{"compound": "Al2Ga4P4SbAs", "space_group": "Cmmm, #65", "method": "r2SCAN", "remark": "doubtful: the cell and its end members may not have kept one structure", "energy of mixing from Ga2AlP2As and Ga2AlP2Sb in the I4/mmm structure [meV/atom]": 9.009}